formula & space group & method & remark & result \\
\hline
Y6N7 & P4/mmm & DFT-r2SCAN & the magnetic order is undecided & magnetic moment 0.07 Bohr magnetons per atom \\
tetragonal UNi₄As₂ & P4₂/mnm, tetragonal & DFT-r2SCAN & - & formation enthalpy -0.50 eV per atom \\
hexagonal SrCN₂ & P6₃/mmc, hexagonal & DFT-HSE06 & - & calculated smallest direct gap 4.36 eV; bandgap calculated with spin–orbit coupling (SOC) 4.35 eV \\
Ti2Cd2N & P-3m1 & DFT-r2SCAN & - & mass density 7.18 g/cm3; energy above the convex hull of competing phases -24 meV/atom; cohesive energy 4.17 eV per atom; DOS at the Fermi level 0.44 per eV per atom \\
Ca7Ta16PoO48 & Fmm2 & r2SCANh & - & formation enthalpy -3.12 eV per atom \\
trigonal MgGe₂TeSe₂ & P3̄m1, trigonal & r2SCAN+rVV10 & - & magnetic moment 0.00 Bohr magnetons per atom \\
HgBe3Te4 & P-43m & r2SCANh & - & calculated smallest direct gap 1.77 eV; mass density 6.02 g/cm3; energy above the convex hull of competing phases 60 meV/atom \\
orthorhombic Y₃Zr₂Sn₂Sb & Cmcm, orthorhombic & DFT (LDA) & - & spin-fluctuation contribution μs to the electron-electron repulsion 0.32 \\
tetragonal AlTiNbO₆ & I4, tetragonal & DFT-PBEsol & - & formation enthalpy -2.87 eV per atom \\
Pr4Th6H6Se15 & P63/m & DFT-r2SCAN & 4f moments left out & magnetic moment 0.00 Bohr magnetons per atom \\
triclinic Cs₆Sb₂Se₇ & P1̄, triclinic & HSE06+D3 & - & calculated smallest direct gap 2.09 eV; bandgap calculated with spin–orbit coupling (SOC) 2.04 eV; mass density 4.49 g/cm3; energy above the convex hull of competing phases 19 meV/atom \\
W3P & P4/nmm & DFT-r2SCAN & - & magnetic moment 0.00 Bohr magnetons per atom \\